Simulation summary

formula	symmetry	functional	remark	ΔHf [eV atom⁻¹]
VRuCu2	P4/mmm	TM	doubtful	0.01
Al2MoO6	P-31m	DFT-PBEsol	-	-2.59
MnNi6Ga	P4/mmm	SevenNet-0 (machine-learned potential)	-	-0.16
CaSbNO2	I4/mcm	DFT-r2SCAN	-	-1.57
CuCd2GaSe4	Pmn2_1	PET-OMat-S (machine-learned potential)	-	-0.53
SrAgSb	P-6m2	PET-MAD-S 1.6 (machine-learned potential)	-	-0.86
Ti4InC2O	P-6m2	DFT-PBEsol	-	-1.32
CaLaAuCd	F-43m	DFT-r2SCAN	-	-0.61
Sc3Hf2ZrIr6	Cmmm	DFT-HSE06	-	-1.12
La4SbP2Se	P2/m	DFT-PBEsol	-	-1.63
Zr2MoC2	P4/mbm	DFT-r2SCAN	-	-0.46
CsAg2PS4	I-42m	PET-OMat-S (machine-learned potential)	-	-0.47
Cu4NiSn	C2	TM	doubtful: it includes the strain energy of another functional's geometry	-0.04
MgSnF6	P-31c	DFT-PBEsol	-	-2.90
HgCd4Se2Te3	R3m	SOGGA	doubtful: it includes the strain energy of another functional's geometry	-0.33
LiAg2BiCl6	R3	DFT-HSE06	doubtful: it includes the strain energy of another functional's geometry	-1.02
BaCaPt	P4/nmm	DFT-r2SCAN	-	-0.72
CsNa2VO4	I-42m	optB88-vdW	-	-2.49
ZrTiV3Ir	R3m	RPA@r2SCAN	-	-0.43
Hf2TiSnTe6S2	P2/m	rev-vdW-DF2	-	-0.77
CuHfF6	R-3	TM	doubtful: it includes the strain energy of another functional's geometry	-2.94
Pb2TiSnO6	Fm-3m	r2SCAN+rVV10	-	-2.11
Pr5P4S	Immm	DFT-PBEsol	-	-1.63
In3GaTeSe2S	P1	PET-OMAD-S (machine-learned potential)	doubtful: it includes the strain energy of another functional's geometry	-0.44
TiTa2VC3	R3m	OFR2	doubtful: it includes the strain energy of another functional's geometry	-0.69
Ba2Sr2SiGe	P-4m2	PET-MAD-S 1.6 (machine-learned potential)	-	-0.55
Mg2SO4	P2/c	DFT-r2SCAN	doubtful: it includes the strain energy of another functional's geometry	-1.68
InAl5B2N8	P3m1	DFT-PBEsol	-	-0.97
ScPS2Se2	P1	DFT-HSE06	-	-0.88
Zr6TiV3Ag2	Cmmm	DFT-PBEsol	doubtful	0.06
Cs2NbO3F	I4mm	vdW-DF2	-	-2.87
ScGaAl2O6	P-3m1	MACE-MPA-0 (machine-learned potential)	-	-2.97